First-principles data

1. SbSc2Se [R-3m, rhombohedral]: DFT (PBEsol) lowest zone-center optical phonon frequency (negative if imaginary) 143.7 cm-1, e-ph resistivity at room temperature (I ∥ ab) 29.97 μΩ·cm, c-axis ρe-ph at room temperature 38.80 μΩ·cm, λep 0.395, electron MFP at room temperature 5.233 nm
2. AsCl6K2Tl [R3, rhombohedral], biaxially strained by +0.8% in the (11-20) plane: DD-RSH-CAM (remark: doubtful: the cells may differ in a second way, such as a distortion that only some of them made, so their differences needn't come from the stated change) theoretical minimum direct band gap 4.248 eV